{"compound": "CsTl2F3", "space_group": "Pmc2_1", "method": "r²SCAN+rVV10", "nearest-neighbour Tl–F distance [angstrom]": 2.28, "nearest-neighbour Cs–F distance [angstrom]": 2.99}